When the (0 1 0) face of Cs2Cd2S3 in C2/m (atoms: as cut) is calculated with HSE06, as a correction to r²SCAN+rVV10, the HSE06-calculated ionization energy (IE) is 4.85 eV and the EA (HSE06) is 2.30 eV.